[MACE-MPA-0 (machine-learned potential)] K2LiBi in Cmcm: volume per atom = 37.9 Å³/atom
[vdW-DF2] WMoPt2Al4 in Pmmm: volume per atom = 16.2 Å³/atom